First-principles data

DFT-r2SCAN gives an In atom (bonded to 5 O at 2.09 to 2.29 Å) in amorphous InGaZnO4 of low density (5.53 g/cm³) (defect-free, quenched sample 1) (remark: such values missed their lab check, which had only other elements; a learned potential made the glass; the sign means little, as η is near 1) a ¹¹⁵In nuclear quadrupole coupling constant (C_Q) of -261 MHz and a quadrupolar asymmetry parameter ηQ of 0.98.